DFT results

Calculations on C on Si's site with added H near the SiO2/4H-SiC(11-20) interface (2.3 Å into the 4H-SiC from interface 1) with HSE (remark: one site in one model) yield a net spin moment (charge state 0) of 1 μB and a largest Hirshfeld spin of one atom, on C (charge state 0) of 0.43 μB.